First-principles data

DFT (r2SCAN) gives Y2Rh4InGe3 (space group P-4m2) a volume of 18 Å³/atom. DFT (r2SCAN) gives orthorhombic Ba2Pt3In5 (space group No. 72) a mean Bader basin volume (Ba) of 27.0 Å³, a mean Bader basin volume (Pt) of 29.3 Å³ and a mean Bader basin volume (In) of 23.5 Å³.